First-principles data

ωB97X-D3(BJ) gives the transition state of the gas-phase insertion GeCl4 + GeH2 → GeH2ClGeCl3 (singlet path) a length of the Ge-Cl bond being cleaved of 2.19 angstrom, a bond order (Mayer) of the Ge–Cl bond undergoing cleavage of 0.86, a d(Ge–Ge) of the forming bond of 2.88 angstrom, a Mayer bond index of the incipient Ge–Ge bond of 0.37, a length of the developing germanium–chlorine bond of 2.58 angstrom and a MBO(Ge···Cl) for the bond being formed of 0.36.
HSE gives interstitial H near the interface of GeO2 on Ge(111) (2.9 Å into the Ge from interface 1, bonded to 1 Ge at charge +1, bonded to 1 Ge at charge -1) (remark: one site in one model) a total spin magnetization in charge state -1 of 0.00 μB, a distance from the H atom to its nearest bonded neighbor, Ge, in the -1 charge state of 1.566 angstrom and a Q(H) from IAO analysis, charge state -1 of -0.08 e.
HSE06 (partly with r²SCAN force constants) + T-matrix and Boltzmann transport predicts that the point defect Crᵢ in wurtzite AlN (charge +3, 3 unpaired electrons, no free-carrier scattering, averaged over directions) (remark: the same calculation in r2SCAN missed its lab check on dopants that give free carriers; the defect's scattering is probably a little low; leaves out scattering by the defect's spin or reorientation) has a κ_L at 300 K with 1 × 10¹⁷ defects/cm³ of 339 W/m·K, a lattice component of the thermal conductivity at 300 K with 1 × 10¹⁸ defects per cm³ of 332 W/m·K, a κ_lat(300 K) at a defect concentration of 1×10¹⁹ cm⁻³ of 278 W/m·K, a lattice contribution to the thermal conductivity at 300 K with 1 × 10²⁰ defects per cm³ of 141 W/m·K and a lattice part of the thermal conductivity at 300 K with 1 × 10²¹ defects per cm³ of 48.3 W/m·K.
r²SCAN+rVV10 gives a C atom (bonded to H and 2 C; C-C 1.34 to 1.48 Å; one of 2 alike) of intact adsorbed aniline on bare Si(111), with adatoms and rest atoms (2×2) (coverage 0.65 per nm²) (remark: the real surface's full reconstruction is left out) a bonded C–H distance of 1.09 angstrom and a vertical distance above the highest heavy atom of the adsorbate-free surface of 1.4 angstrom.
LAK ΔSCF on r²SCAN geometries predicts that a hydroxyl's O at interstitial H (charge +1) in amorphous In-Ga-O with In:Ga = 2:1 (remark: a learned potential made the glass; some sites include a lasting rearrangement of the glass) has a 1σ spread of the O 1s core-level binding-energy shift over 33 sites of 0.33 eV.
r²SCAN on r²SCAN+rVV10 geometries predicts that 2H-stacked MoTe₂ (P63/mmc) in which iodine substitutes for 2.08% of the tellurium atoms (impurity density 5.4×10²⁰ cm⁻³) (bulk layered crystal, periodic array of neutral dopants, at the undoped r2SCAN+rVV10 lattice, no spin-orbit coupling) (remark: not checked against measurements) has a doped-to-undoped band velocity ratio at the Fermi surface, corrected for supercell band folding of 0.97, an unfolded spectral weight at the Fermi level of 75 %, a proportion of the band's wavefunction weight on I sites at E = E_F of 2.1 % and a projected weight of the undoped band on the atom to be replaced, at the Fermi surface of 0.5 %.
r²SCAN on HSE06 geometries predicts that the Al_Zr-La_Zr associate in ordered Hf₀.₅Zr₀.₅O₂ (space group Pc) (polar orthorhombic phase, Hf and Zr in alternate (001) planes, charge -1, spin 1/2, about C1 symmetry, nucleus: Zr with 7 O at 2.06 to 2.22 Å, 2.15 Å from the atom with the most spin) (remark: this charge is never the stable one; the isotropic part lacks core polarization; in a test radical the isotropic part was over 25% off the all-electron value) has a b(⁹¹Zr) (axial hf coupling, A∥ = a + 2b) of 0.20 MHz.
r²SCAN predicts that interstitial hydrogen in amorphous indium tin zinc oxide (In:Sn:Zn = 1:1:1) (charge -1, as a hydroxyl whose O is bonded to Zn at 1.92 Å, Zn at 2.10 Å, Zn at 2.13 Å, with the next O 1.95 Å from H) (remark: a learned potential made the glass; this method's wavenumbers just missed their lab check) has a ν_O-H (harmonic) of 3397 1/cm, a R_O-H of 0.984 angstrom and a Bader charge on H of 0.60 e.
HSE gives Be on Al's site in α-Al2O3 (space group R-3c) (charge 0, spin 1/2, about C1 symmetry, nucleus: Be with 3 O at 1.59 to 1.61 Å, part of the defect, 2.74 Å from the atom with the most spin) an isotropic part of the beryllium-9 hyperfine coupling tensor of 0.35 MHz, a ⁹Be dipolar HFC constant A_dip (A∥ = A_iso + 2A_dip) of -0.43 MHz, a ⁹Be quadrupole coupling constant of 1.97 MHz, a quadrupolar asymmetry parameter η_Q of 0.11, a net spin within the atom's Voronoi cell of -0.002 electrons and a p-projected spin magnetization within the atom's PAW sphere of -0.001 electrons.
r²SCAN ΔSCF on r²SCAN+rVV10 geometries gives a surface Al atom (bonded to 9 Al, and to O of the adsorbate; 0.2 Å above the adsorbate-free surface's top heavy atom) beside the adsorbed product of the step AlMe2(OiPr) → AlMe(OiPr)* + Me* on pristine Al(111) (coverage 0.91 per nm²) (remark: its lab check passed, but had no case like this; the product may have lower forms) an Al 2p3/2 core-level binding energy relative to E_F (calibrated against one experimental peak) of 73.16 eV, an Al 2p3/2 CLS relative to the substrate component of 0.51 eV, an Al 2p3/2 initial-state shift vs. the substrate line of 0.41 eV and a final-state (screening) contribution to the Al 2p3/2 binding energy shift from the substrate line of 0.10 eV.
DD-r²SCAN gives the Ge_Si-V_C associate in 4H-SiC (on the hexagonal site of Si and the quasi-cubic site of C, net spin 1 μB at charge +1 and 0 μB at charge 0) (remark: a lower electronic state was found; such values missed their lab check) a classical (Franck-Condon) emission energy for radiative electron capture at charge +1 of 0.91 eV, a vertical electron photoionization energy of the defect in charge state 0 of 2.27 eV, a vertical emission energy for radiative hole capture at charge state 0 of 1.23 eV and an E_abs for hole photoemission to the valence band from q = +1 (vertical) of 2.60 eV.
LAK on r²SCAN geometries gives Ge (Fd-3m) with Be on 1.56% of the Ge sites (6.8×10²⁰ cm⁻³) (periodic array of neutral dopants, at the undoped r2SCAN lattice, no spin-orbit coupling, conduction band edge taken at L) (remark: not checked against measurements) a doped-to-undoped band velocity ratio at the Fermi surface, corrected for supercell band folding of 0.99, an unfolded spectral weight at the Fermi level of 92 %, a proportion of the band's wavefunction weight on Be sites at E = E_F of 2.8 % and a projected weight of the undoped band on the atom to be replaced, at the Fermi surface of 1.6 %.
r²SCAN ΔSCF on r²SCAN+rVV10 geometries predicts that a C atom (bonded to H and 2 C; one of 5 alike) of intact adsorbed PhSH on hydroxylated (1̄11) face of monoclinic-phase ZrO₂ bearing 4.5 bridging OH groups per square nanometer (coverage 0.75 per nm²) (remark: its lab check passed, but had no case like this; at best metastable, as a reacted form is lower) has a C 1s core ionization energy (relative to the vacuum level of the surface with no adsorbate, calibrated using one experimental peak) of 289.67 eV.
optB88-vdW on rev-vdW-DF2 geometries gives an ordered monolayer of the amine C10H6F17N (R-NH2 → RNH2*, R = 1H,1H,2H,2H-perfluorodecyl) on pristine Ru(0001) (3.17 molecules per nm², 2 per cell) (remark: not checked against measurements; noisy by about 0.05 eV) a work function of the bare surface of 5.32 eV.
HSE06 on r²SCAN geometries gives an O atom (bonded to 4 Zn; 2.49 Å from the defect) at an O vacancy holding one H (charge -1; as H on metal; the missing O was bonded to 4 Zn; nearest metals Zn at 1.9 Å, Zn at 1.9 Å, Zn at 2.0 Å, Zn at 2.5 Å and In at 3.0 Å) in amorphous In-Zn-O with In:Zn = 1:5 (remark: such values missed their lab check; a learned potential made the glass; it may ionize in a larger cell; metals trap two of the electrons, and in HSE06 such forms are almost never as stable as charge +1) a nuclear quadrupole coupling constant C_Q of ¹⁷O of 1.65 MHz.
ωB97M-V//ωB97X-D3(BJ) predicts that the vapor-phase conversion of Ta(CH₃O)₅ and SiH₂Cl₂ into Ta(CH₃O)₄Cl and SiH₂ClOCH₃ by exchange of ligands (remark: not checked against measurements) has an enthalpy change from reactants to products at 298 K of -44.7 kJ/mol, a free enthalpy of reaction Δ_rG at 100 °C and 1 bar of -45.9 kJ/mol, a free enthalpy of reaction Δ_rG at 200 °C and 1 bar of -46.2 kJ/mol, a free enthalpy of reaction Δ_rG at 300 °C and 1 bar of -46.5 kJ/mol and a free enthalpy of reaction Δ_rG at 400 °C and 1 bar of -46.8 kJ/mol.